Simulation summary

With r2SCAN, we obtain for TaNbGe (tantalum niobium germanide) (space group Pnma, #62) a size of the Nb NMR quadrupolar coupling C<sub>Q</sub> of 26.8 MHz, a highest Nb NQR frequency of 4.21 MHz, an electric field gradient V<sub>zz</sub> at Ge of -4.44 ×10²¹ V/m², an asymmetry parameter η of the Ge EFG tensor of 0.82, a size of the Ge NMR quadrupolar coupling C<sub>Q</sub> of 21.1 MHz and a highest Ge NQR frequency of 3.31 MHz.
Calculations on NbAl intermetallic (space group P4/mmm, #123) with r2SCAN yield a size of the Al NMR quadrupolar coupling C<sub>Q</sub> of 9.39 MHz and a highest Al NQR frequency of 2.82 MHz.
Calculations on AlKGe<sub>3</sub>O<sub>8</sub> (space group Cm, #8) with r2SCAN yield a size of the Al NMR quadrupolar coupling C<sub>Q</sub> of 3.56 MHz and a highest Al NQR frequency of 0.953 MHz.
Calculations on C<sub>16</sub>H<sub>15</sub>ClN<sub>2</sub>OS (space group P-1, #2) with r²SCAN+rVV10 yield a size of the S NMR quadrupolar coupling C<sub>Q</sub> of 34.3 MHz, a highest S NQR frequency of 18.7 MHz, an electric field gradient V<sub>zz</sub> at Cl of 35.3 ×10²¹ V/m², an asymmetry parameter η of the Cl EFG tensor of 0.11, a size of the Cl NMR quadrupolar coupling C<sub>Q</sub> of 69.7 MHz and a highest Cl NQR frequency of 34.9 MHz.
Calculations on C<sub>8</sub>H<sub>12</sub>CuN<sub>4</sub>O<sub>6</sub>V<sub>2</sub> (space group P2<sub>1</sub>/c, #14) with r²SCAN+rVV10 yield a size of the V NMR quadrupolar coupling C<sub>Q</sub> of 4.62 MHz and a highest V NQR frequency of 0.984 MHz.
Calculations on RbMnVCl<sub>6</sub> (rubidium manganese vanadium chloride) (space group C2, #5) with r²SCAN+U+rVV10 yield a size of the Mn NMR quadrupolar coupling C<sub>Q</sub> of 4.81 MHz, a highest Mn NQR frequency of 1.31 MHz, an electric field gradient V<sub>zz</sub> at V of 7.03 ×10²¹ V/m², an asymmetry parameter η of the V EFG tensor of 0.57, a size of the V NMR quadrupolar coupling C<sub>Q</sub> of 8.84 MHz and a highest V NQR frequency of 1.83 MHz.
Calculations on Ca2Al2SiO7 (space group P-421m) with r2SCAN yield a size of the Al NMR quadrupolar coupling C<sub>Q</sub> of 9.91 MHz, a highest Al NQR frequency of 2.89 MHz, an electric field gradient V<sub>zz</sub> at Si of 1.34 ×10²¹ V/m² and an asymmetry parameter η of the Si EFG tensor of 0.00.
With r2SCAN, we obtain for Cu<sub>2</sub>CaSiS<sub>4</sub> (space group I-42m, #121) a size of the S NMR quadrupolar coupling C<sub>Q</sub> of 15.4 MHz and a highest S NQR frequency of 8.47 MHz.
Calculations on C<sub>17</sub>H<sub>15</sub>NS (space group P2<sub>1</sub>, #4) with r²SCAN+rVV10 yield a size of the S NMR quadrupolar coupling C<sub>Q</sub> of 28.0 MHz and a highest S NQR frequency of 14.9 MHz.
Calculations on LaCrIrO<sub>6</sub> (lanthanum chromium iridium oxide) (space group P-31c, #163) with r²SCAN+U yield a size of the Cr NMR quadrupolar coupling C<sub>Q</sub> of 2.01 MHz, a highest Cr NQR frequency of 1.01 MHz, an electric field gradient V<sub>zz</sub> at O of 6.00 ×10²¹ V/m², an asymmetry parameter η of the O EFG tensor of 0.20, a size of the O NMR quadrupolar coupling C<sub>Q</sub> of 3.71 MHz and a highest O NQR frequency of 1.11 MHz.
Calculations on MgTiCu<sub>4</sub>Zn<sub>2</sub> intermetallic (space group P4/mmm, #123) with r2SCAN yield a size of the Ti NMR quadrupolar coupling C<sub>Q</sub> of 6.95 MHz, a highest Ti NQR frequency of 1.49 MHz, an electric field gradient V<sub>zz</sub> at Cu of -0.33 ×10²¹ V/m², an asymmetry parameter η of the Cu EFG tensor of 0.66, a size of the Cu NMR quadrupolar coupling C<sub>Q</sub> of 1.78 MHz and a highest Cu NQR frequency of 0.951 MHz.
Calculations on Pd6InSb2 (space group P-62m) with r2SCAN yield a size of the Sb NMR quadrupolar coupling C<sub>Q</sub> of 230 MHz and a highest Sb NQR frequency of 69.1 MHz.
Calculations on Nb4CuSi (space group P4/mcc) with r2SCAN yield a size of the Cu NMR quadrupolar coupling C<sub>Q</sub> of 2.94 MHz, a highest Cu NQR frequency of 1.47 MHz, an electric field gradient V<sub>zz</sub> at Si of 4.14 ×10²¹ V/m² and an asymmetry parameter η of the Si EFG tensor of 0.00.
Calculations on Na2Ga2Te3S (space group C2) with r²SCAN+rVV10 yield a size of the Ga NMR quadrupolar coupling C<sub>Q</sub> of 14.3 MHz, a highest Ga NQR frequency of 7.27 MHz, an electric field gradient V<sub>zz</sub> at S of -10.4 ×10²¹ V/m², an asymmetry parameter η of the S EFG tensor of 0.88, a size of the S NMR quadrupolar coupling C<sub>Q</sub> of 17.5 MHz and a highest S NQR frequency of 9.82 MHz.
Calculations on Sc<sub>3</sub>MnAl<sub>3</sub>Ge<sub>2</sub> (scandium manganese aluminum germanide) (space group P-62m, #189) with r2SCAN yield a size of the Al NMR quadrupolar coupling C<sub>Q</sub> of 6.88 MHz, a highest Al NQR frequency of 1.96 MHz, an electric field gradient V<sub>zz</sub> at Ge of -5.78 ×10²¹ V/m², an asymmetry parameter η of the Ge EFG tensor of 0.00, a size of the Ge NMR quadrupolar coupling C<sub>Q</sub> of 27.4 MHz and a highest Ge NQR frequency of 4.57 MHz.
With r2SCAN, we obtain for La<sub>2</sub>MnIr<sub>3</sub>Sb<sub>4</sub> (lanthanum manganese iridium antimonide) (space group P-4m2, #115) a size of the Mn NMR quadrupolar coupling C<sub>Q</sub> of 5.23 MHz and a highest Mn NQR frequency of 1.57 MHz.
Calculations on La2MgCSb (space group P4/mmm) with r2SCAN yield a size of the Sb NMR quadrupolar coupling C<sub>Q</sub> of 167 MHz and a highest Sb NQR frequency of 50.0 MHz.
Calculations on La<sub>2</sub>Au<sub>3</sub>ZnGe<sub>4</sub> (lanthanum gold zinc germanide) (space group P-4m2, #115) with r2SCAN yield a size of the Zn NMR quadrupolar coupling C<sub>Q</sub> of 10.9 MHz and a highest Zn NQR frequency of 3.27 MHz.
Calculations on C10H22I2N10NiS2 (space group P-1) with r²SCAN+rVV10 yield a size of the S NMR quadrupolar coupling C<sub>Q</sub> of 38.9 MHz, a highest S NQR frequency of 21.4 MHz, an electric field gradient V<sub>zz</sub> at I of -3.87 ×10²¹ V/m², an asymmetry parameter η of the I EFG tensor of 0.80, a size of the I NMR quadrupolar coupling C<sub>Q</sub> of 64.4 MHz and a highest I NQR frequency of 17.6 MHz.
Calculations on Ni<sub>2</sub>HfGe (nickel hafnium germanide) (space group Cmcm, #63) with r2SCAN yield a size of the Hf NMR quadrupolar coupling C<sub>Q</sub> of 596 MHz, a highest Hf NQR frequency of 127 MHz, an electric field gradient V<sub>zz</sub> at Ge of 3.06 ×10²¹ V/m², an asymmetry parameter η of the Ge EFG tensor of 0.42, a size of the Ge NMR quadrupolar coupling C<sub>Q</sub> of 14.5 MHz and a highest Ge NQR frequency of 2.38 MHz.
Calculations on Rb<sub>2</sub>NbNiS<sub>4</sub> (rubidium niobium nickel sulfide) (space group Fddd, #70) with r²SCAN+rVV10 yield a size of the Ni NMR quadrupolar coupling C<sub>Q</sub> of 71.1 MHz, a highest Ni NQR frequency of 35.8 MHz, an electric field gradient V<sub>zz</sub> at Nb of -8.26 ×10²¹ V/m², an asymmetry parameter η of the Nb EFG tensor of 0.31, a size of the Nb NMR quadrupolar coupling C<sub>Q</sub> of 63.9 MHz and a highest Nb NQR frequency of 10.6 MHz.
Calculations on AgTl<sub>2</sub>ICl<sub>6</sub> (space group C2/m, #12) with r²SCAN+rVV10 yield a size of the I NMR quadrupolar coupling C<sub>Q</sub> of 2794 MHz and a highest I NQR frequency of 837 MHz.
Calculations on Ti<sub>3</sub>CoNi<sub>2</sub> intermetallic (space group P4/mmm, #123) with r2SCAN yield a size of the Ni NMR quadrupolar coupling C<sub>Q</sub> of 2.43 MHz and a highest Ni NQR frequency of 1.22 MHz.
With r²SCAN+U, we obtain for K<sub>2</sub>MgNp<sub>3</sub>O<sub>12</sub> (potassium magnesium neptunium oxide) (space group P-1, #2) a size of the Mg NMR quadrupolar coupling C<sub>Q</sub> of 4.08 MHz and a highest Mg NQR frequency of 1.20 MHz.
With r2SCAN, we obtain for TiCuAu<sub>4</sub> intermetallic (space group Pmmm, #47) a size of the Cu NMR quadrupolar coupling C<sub>Q</sub> of 4.21 MHz and a highest Cu NQR frequency of 2.10 MHz.
With r2SCAN, we obtain for TaNbAu intermetallic (space group P2<sub>1</sub>/m, #11) a size of the Nb NMR quadrupolar coupling C<sub>Q</sub> of 30.9 MHz and a highest Nb NQR frequency of 5.14 MHz.
With r2SCAN, we obtain for GaAgOS (space group P2<sub>1</sub>/c, #14) a size of the S NMR quadrupolar coupling C<sub>Q</sub> of 14.7 MHz and a highest S NQR frequency of 7.91 MHz.
Calculations on Cs<sub>2</sub>CaMnI<sub>6</sub> (cesium calcium manganese iodide) (space group P-3m1, #164) with r²SCAN+U+rVV10 yield a size of the Ca NMR quadrupolar coupling C<sub>Q</sub> of 0.519 MHz, a highest Ca NQR frequency of 0.111 MHz, an electric field gradient V<sub>zz</sub> at Mn of -0.056 ×10²¹ V/m², an asymmetry parameter η of the Mn EFG tensor of 0.03, a size of the Mn NMR quadrupolar coupling C<sub>Q</sub> of 0.444 MHz and a highest Mn NQR frequency of 0.133 MHz.
Calculations on Li8TcO6 (space group R-3) with r2SCAN yield a size of the O NMR quadrupolar coupling C<sub>Q</sub> of 2.93 MHz and a highest O NQR frequency of 0.872 MHz.
Calculations on RbAgMnBr<sub>6</sub> (rubidium silver manganese bromide) (space group P312, #149) with r²SCAN+U+rVV10 yield a size of the Br NMR quadrupolar coupling C<sub>Q</sub> of 217 MHz and a highest Br NQR frequency of 118 MHz.
Calculations on KLiS (potassium lithium sulfide) (space group P4/nmm, #129) with r2SCAN yield a size of the Li NMR quadrupolar coupling C<sub>Q</sub> of 0.071 MHz, a highest Li NQR frequency of 0.036 MHz, an electric field gradient V<sub>zz</sub> at S of 0.68 ×10²¹ V/m², an asymmetry parameter η of the S EFG tensor of 0.00, a size of the S NMR quadrupolar coupling C<sub>Q</sub> of 1.14 MHz and a highest S NQR frequency of 0.572 MHz.
Calculations on BaHfCuAs3 (space group Cmcm) with r2SCAN yield a size of the Hf NMR quadrupolar coupling C<sub>Q</sub> of 1122 MHz, a highest Hf NQR frequency of 232 MHz, an electric field gradient V<sub>zz</sub> at Cu of 3.95 ×10²¹ V/m², an asymmetry parameter η of the Cu EFG tensor of 0.37, a size of the Cu NMR quadrupolar coupling C<sub>Q</sub> of 21.0 MHz and a highest Cu NQR frequency of 10.8 MHz.